Computed values

rearranged amorphous Si3N4 with NH2 and NH, then modified by adding 0.9 HF per nm², recoil ejection of SiF from the surface, SiF given 17.08 eV along the outward surface normal as one unit, bound by 3 Si-N bonds, Si 2.60 Å beneath the top atom, 1.16 nm² cell, T = 0 K, one MD run, leaving fragment counted as the kicked atoms and any ligands that stayed on them, without those that detached
functional: r2SCAN molecular dynamics
remark: a learned potential made the glass
force pulling the departing fragment back (at 88.47 fs): 0.93 eV/Å
force pulling the departing fragment back (at 113.37 fs): -0.64 eV/Å
force pulling the departing fragment back (at 144.12 fs): 0.52 eV/Å
force pulling the departing fragment back (at 182.4 fs): -3.71 eV/Å

Ca-substituted Pbca Hf0.25Zr0.75O2 (antipolar orthorhombic), Ca/(all cations) = 6.25%, compensating O vacancy site fraction = 3.12%, cell and ions relaxed to zero stress, single Zr23Hf7Ca2O62 SQS cell
functional: LDA
remark: not checked against measurements
calculated band gap (counting any defect levels): 3.57 eV

LaLuO3 with the perovskite structure, P-1 phase, (110) film, biaxial strain of 0%, a ≤ b in pseudocubic notation
functional: r2SCAN+rVV10
remark: not checked against measurements
lattice constant a: 4.149 Å
lattice constant b: 4.150 Å
lattice constant c: 4.150 Å
volume per formula unit: 71.45 Å³
mean bond angle at the anions that join octahedra: 143.1 degrees
largest deviation of a cell angle from 90°: 0.8 degrees

1T-HfS2 [P-3m1], Pb on Hf's site
functional: DD-RSH-CAM
lowest stable charge: -2 e

m-phase ZrO2 (P21/c) containing calcium at 6.25% and niobium at 12.5% of all cations, cell and ions relaxed to zero stress, single Zr26Nb4Ca2O64 SQS cell
functional: r2SCAN
remark: not checked against measurements
mean optical permittivity: 4.95

diffusion of the pair of substitutional S and a vacancy on Si sites in bulk tetragonal MoSi2
functional: PBEsol
remark: the same calculation in r2SCAN missed its lab check
migration barrier: 1.12 eV

amorphous In-Ga-Zn oxide (In:Ga:Zn = 3:2:1), O atom (neighbours Ga at 1.88 Å (which has 4 O), In at 2.14 Å (6 O), In at 2.23 Å (5 O), Ga at 2.24 Å (5 O)), defect-free, quenched sample 2, 1 eV broadening, energy scale calibrated to ZnO's measured peak
functional: r2SCAN with half a core hole
remark: such values missed their lab check; a learned potential made the glass
onset of the O K-edge absorption (where the cross-section reaches 0.25 Mb): 532.36 eV
centroid of the O K-edge absorption (over 528 to 548 eV): 539.09 eV
peak energy of the O K-edge absorption (1st of 3 peaks): 534.1 eV
peak energy of the O K-edge absorption (2nd of 3 peaks): 539.5 eV
peak energy of the O K-edge absorption (3rd of 3 peaks): 545.8 eV

a-In-Ga-O (cation ratio In:Ga = 1:1), O atom (bonded to 2 In and 2 Ga; 3.62 Å from the defect) at interstitial H (charge +1; as a hydroxyl; nearest metals In at 2.5 Å, Ga at 2.5 Å, Ga at 2.7 Å, Ga at 3.1 Å and Ga at 3.1 Å)
functional: r2SCAN
remark: not checked against measurements; a learned potential made the glass; includes a lasting rearrangement of the glass; without the cell's charged background, about 0.2 eV higher per unit of positive charge; with the core hole its sign may differ
initial-state O 1s binding-energy shift (relative to its element's mean in the defect-free film): 0.59 eV
initial-state O 1s binding-energy shift (relative to the same atom without the defect): 0.16 eV

aqueous cleavage of the Si-C bond of Si(OH)3-CH2F (a cluster model of a low-k film, as made or after a plasma) by acid hydrolysis with H3O⁺, 3 extra explicit H2O, [etchant] = 1 M, associative pathway
functional: PBE0-D3(BJ)/SMD//B3LYP-D4
remark: this method missed its lab check; the change with temperature is unreliable; probably too high, as the hydronium must stay beside the bond
log10 of the Eyring rate per bond in s⁻¹ (80 °C, 1 mol/L of etchant): -16.7
log10 of the Eyring rate per bond in s⁻¹ (160 °C, 1 mol/L of etchant): -13.0

single Pb adatom on the Pd(100) surface
functional: transition-state theory on PBEsol
remark: the same calculation in r2SCAN+rVV10 missed its lab check on barriers; the prefactor is assumed, and may be tenfold off
rate per path of exchange with a surface atom (25 °C): 2.6e-07 s⁻¹
rate per path of exchange with a surface atom (100 °C): 0.0016 s⁻¹
rate per path of exchange with a surface atom (250 °C): 33 s⁻¹
rate per path of exchange with a surface atom (400 °C): 8200 s⁻¹

Hf0.5Zr0.5O2/SiO2/(001) Si heterostructure, Si dangling bond (backed by two Si and one O) (charge +1; 1.0 Å into the Si from the Si/SiO2 interface at the channel's lower face; nearest its centre are Si at 0.0 Å, O at 1.6 Å and Si at 2.3 Å) in a stack
functional: PBEsol on HSE06 geometries
remark: atoms' shifts narrowly missed their lab check; one small model of the interface
initial-state Si 2p binding-energy shift caused by the defect (one atom 3.7 Å from the defect's centre): 0.30 eV
initial-state Si 2p binding-energy shift caused by the defect (mean over 2 atoms 3.8 Å from the defect's centre): 0.30 eV
initial-state Si 2p binding-energy shift caused by the defect (one atom 3.9 Å from the defect's centre): 0.29 eV
initial-state Si 2p binding-energy shift caused by the defect (one atom 4.0 Å from the defect's centre): 0.26 eV
initial-state Si 2p binding-energy shift caused by the defect (one atom 4.1 Å from the defect's centre): 0.35 eV
initial-state O 1s binding-energy shift caused by the defect (one atom 4.1 Å from the defect's centre): 0.25 eV

a-In-Ga-O (cation ratio In:Ga = 1:2), Ga atom (neighbours O at 1.87, 1.88, 1.92, 1.96 and 2.13 Å; nearest metal In at 3.08 Å), defect-free, melt-quenched sample 3
functional: LAK ΔSCF on r2SCAN geometries
remark: not checked against measurements; a learned potential made the glass
core-level Ga 2p binding-energy shift (relative to its element's mean in the defect-free film): -0.43 eV

Cu_4/GaAs(110) (clean surface), lowest-energy isomer identified, without surface reaction
functional: rev-vdW-DF2
remark: the same calculation in r2SCAN+rVV10 missed its lab check; an atom lies within the surface; the intact adatom is only metastable; rests on an intact structure that is metastable against reacting with the surface
binding energy per atom against isolated adatoms (positive if bound): 0.68 eV

amorphous In-Ga-Zn oxide (In:Ga:Zn = 1:3:6), Ga atom (bonded to 4 O; 3.81 Å from the defect) at interstitial H (charge -1; as a hydroxyl; nearest metals Ga at 2.5 Å, Zn at 2.7 Å, Ga at 2.8 Å, Zn at 2.9 Å and In at 2.9 Å)
functional: HSE06 on r2SCAN geometries
remark: such values missed their lab check; a learned potential made the glass; metals trap two of the electrons, and in HSE06 such forms are almost never as stable as charge +1; includes a lasting rearrangement of the glass
quadrupole coupling C_Q of ⁷¹Ga: 12.7 MHz

hexagonal La2O3 [P-3m1], Al on La's site next to Si on La's site, in its lowest form at each charge
functional: DD-r2SCAN
remark: depends on the cell's size; not checked against measurements
relaxation volume (charge -1, Fermi level at the valence band top): 1.3 Å³
relaxation volume (charge -1, Fermi level at the conduction band bottom): 0.8 Å³
slope of the formation energy with tensile biaxial strain in the (001) plane (charge -1, Fermi level at the valence band top): 148 meV/%
slope of the formation energy with tensile strain under uniaxial stress along [100] (charge -1, Fermi level at the valence band top, minimum over orientations): 13 meV/%
slope of the formation energy with tensile strain under uniaxial stress along [100] (charge -1, Fermi level at the valence band top, maximum over orientations): 59 meV/%

free sheet of graphene, one impact of a neutral 50 eV Ar atom, incident along the normal, aimed at a point 0.1 Å from the middle of the widest gap between the top atoms, on a line that passes 1.32 Å from C at the top and 1.36 Å from C at the top, slab at 0 K, depths below the host's highest atom, negative above it
functional: r2SCAN molecular dynamics
remark: one trajectory, not a mean
distance from the projectile to its nearest atom (at 41.2 fs): 2.45 Å
distance from the projectile to its nearest atom (at 81.8 fs): 2.85 Å
distance from the projectile to its nearest atom (at 115.4 fs): 2.78 Å
distance from the projectile to its nearest atom (at 137.8 fs): 2.87 Å
distance from the projectile to its nearest atom (at 158.7 fs): 3.30 Å
distance from the projectile to its nearest atom (at 178.9 fs): 3.47 Å

IrO2 [P42/mnm], rutile-type structure, in shear on (110) along [001], other stresses relaxed
functional: RPBE
true shear stress (at 1.4% shear strain): 1.52 GPa
true shear stress (at 3.5% shear strain): 3.80 GPa
true shear stress (at 7% shear strain): 7.53 GPa
true shear stress (at 10.5% shear strain): 11.2 GPa
true shear stress (at 14% shear strain): 14.6 GPa
true shear stress (at 17.5% shear strain): 17.7 GPa

hydroxylated monoclinic HfO2(-111), with 2.3 terminal OH, 2.3 bridging OH and 2.3 H2O per nm², C atom (bonded to O and 2 C, and to O of the surface) of intact adsorbed hexafluoroacetylacetone (enol), coverage 0.76 per nm²
functional: r2SCAN+rVV10
remark: at best metastable, as a reacted form is lower; a bond of the surface opens
bond length C-O: 1.41 Å
shortest bond length C-C: 1.51 Å
longest bond length C-C: 1.55 Å
bond length C-O (to the surface): 1.39 Å
height above the adsorbate-free surface's top heavy atom: 0.4 Å

a-Ga-Zn-O (cation ratio Ga:Zn = 1:5), Zn atom (neighbours O at 1.86, 1.98, 2.05 and 2.12 Å; nearest metal Ga at 2.50 Å; 2.67 Å from the defect) at an O vacancy (charge +2; the missing O was bonded to 1 Ga and 2 Zn; nearest metals Zn at 2.0 Å, Zn at 2.7 Å, Ga at 2.7 Å, Zn at 2.8 Å and Zn at 3.0 Å)
functional: LAK on r2SCAN geometries
remark: such values missed their lab check; a learned potential made the glass; includes a lasting rearrangement of the glass
quadrupole coupling C_Q of ⁶⁷Zn: -32.1 MHz
field-gradient asymmetry η: 0.39

phosphorus at the Σ13 (510) symmetric tilt boundary about the [001] axis in fcc copper, substitutional solute on the Cu site, 3.07 atoms nm⁻²
functional: LAK + Landauer transport
remark: the same calculation in r2SCAN missed its lab check on pure metals' clean boundaries; may not be converged
specific resistance added to the clean boundary's: 0.253 fΩ m²
specific resistance: 0.368 fΩ m²
mean electron reflection probability: 29.3 %
Landauer conductance per area: 0.7959 ×10¹⁵ S/m²

α-Al2O3 [R-3c], Ru on Al's site, charge +2, spin 3/2, about C3 symmetry, nucleus: O with 4 Al at 1.85 to 2.00 Å, 3.48 Å from the atom with the most spin, mean of 3 alike
functional: HSE06
isotropic ¹⁷O hyperfine coupling a: -0.69 MHz
axial ¹⁷O hyperfine coupling b (A∥ = a + 2b): -0.57 MHz
quadrupole coupling eQVzz/h of ¹⁷O: 2.28 MHz
field-gradient asymmetry η: 0.52
net spin on the atom (in its Voronoi cell): 0.005 electrons
net p spin on the atom (in its PAW sphere): 0.005 electrons

PdSi [Pnma], MnP-type structure, axes b < a < c, in tension along [100], other stresses relaxed
functional: RPBE
remark: not checked against measurements; in r2SCAN an instability sets in before the peak
engineering tensile strain at the peak stress: 20 %

tantalum [Im-3m], interstitial He, at the energy minimum of the migration path
functional: PBEsol
remark: this method missed its lab check
lowest principal value of the elastic dipole (positive if it expands the crystal): 6.7 eV
middle principal value of the elastic dipole (positive if it expands the crystal): 6.7 eV
highest principal value of the elastic dipole (positive if it expands the crystal): 8.0 eV

tantalum diboride [P6/mmm], Ag diffusing by the vacancy mechanism, occupying the Ta lattice site, associated with a missing Ta atom
functional: optB86b-vdW on r2SCAN geometries
remark: the same calculation in r2SCAN missed its lab check; an upper bound
activation energy of diffusion at a fixed vacancy concentration: 5.44 eV

C-type scandium oxide, interstitial Ni
functional: r2SCAN
remark: a lower state may be missing
unpaired electrons (charge +4): 0.0
unpaired electrons (charge +3): 1
unpaired electrons (charge +2): 2
unpaired electrons (charge +1): 1
unpaired electrons (charge 0): 0.0
local moment on the Ni atom (charge +3, in its PAW sphere): 0.81 μB

rutile tin dioxide, vanadium incorporated on the Sn sublattice, M_tot = 1 μ_B at q = 0, M_tot = 2 μ_B at q = -1
functional: HSE06
remark: such values missed their lab check
emission width at 0 K (hole capture at charge -1): 0.58 eV

gaseous SnMe3(OMe), name: methoxotrimethyltin
functional: binary-encounter-Bethe (BEB) theory on Hartree-Fock orbitals with an ωB97M-V threshold
remark: this method missed its lab check
peak total electron-impact ionization cross section: 16.9 Å²

cubic Y2O3 [Ia-3], Fe on Y's site, charge -1, spin 2, on the Y site with 6 O at a mean 2.28 Å, about Ci symmetry, nucleus: Fe with 6 O at 2.22 to 2.31 Å, part of the defect and with the most spin
functional: HSE06
net spin on the atom (in its Voronoi cell): 3.767 electrons
net s spin on the atom (in its PAW sphere): 0.015 electrons
net p spin on the atom (in its PAW sphere): 0.012 electrons
net d spin on the atom (in its PAW sphere): 3.684 electrons

Ta substituting for Co at the coincidence interface of Si-terminated CoSi2(111) with Ta-terminated WC-type TaN(0001), Co replaced by a solute atom 1.3 Å from the interface, coverage one solute per 0.86 nm², 7 and 12 surface cells matched, relative rotation 10.9°, TaN strained -2.2% and -2.2%
functional: r2SCAN
remark: not checked against measurements; an idealized interface, with no sites tried inside the TaN
segregation energy from its most stable form, off the lattice sites beside an empty Co site, in bulk CoSi2 (negative if bound): -0.78 eV

NiAl [Pm-3m], randomly placed Cl atoms on Ni sites, 11.8 per 100 lattice sites, or 24% of the Ni sites
functional: LDA on PBEsol geometries
remark: the lattice partly rebuilt itself on relaxing; a cell changed shape, which a film might not allow
density of states at the Fermi level: 0.33 states/(eV atom)

Si-Si bond cleavage in SiF3-SiH2OH (a cluster model of silicon) by F⁻ in aqueous solution, 3 extra explicit H2O, [etchant] = 1 M, associative pathway
functional: LC-ωPBE-D3(BJ)/SMD//B3LYP-D4
remark: this method missed its lab check
Gibbs energy of the reactant complex relative to the separated reactants (25 °C): 10.2 kJ/mol
Gibbs energy of the first transition state relative to the separated reactants (Si-F forms, 25 °C): 11.9 kJ/mol
Gibbs energy of the first intermediate relative to the separated reactants (adduct, 25 °C): -24.6 kJ/mol
Gibbs energy of the second transition state relative to the separated reactants (Si-O forms, Si-Si breaks and H transfer, 25 °C): 75.9 kJ/mol
Gibbs energy of the second intermediate relative to the separated reactants (with the bond broken and a new group on the center, 25 °C): 46.8 kJ/mol
Gibbs energy of the third transition state relative to the separated reactants (4 H transfers, 25 °C): 51.8 kJ/mol

amorphous Ga-Zn oxide (Ga:Zn = 2:1), O atom (bonded to 3 Ga; 2.99 Å from the defect) at an O vacancy holding one H (charge +1; as H on metal; the missing O was bonded to 2 Ga and 1 Zn; nearest metals Ga at 1.7 Å, Zn at 3.0 Å, Ga at 3.0 Å, Ga at 3.2 Å and Ga at 3.5 Å)
functional: r2SCAN
remark: such values missed their lab check; a learned potential made the glass; includes a lasting rearrangement of the glass
quadrupole coupling C_Q of ¹⁷O: 4.11 MHz
field-gradient asymmetry η: 0.52